Simulation summary

1. Hf2Sn2S5O3 (Cm): DFT (PBE) (remark: doubtful: the cell and its end members may not have kept one structure) energy of mixing from HfSnO4 and HfSnS4 in the P-421m structure 83.64 meV/atom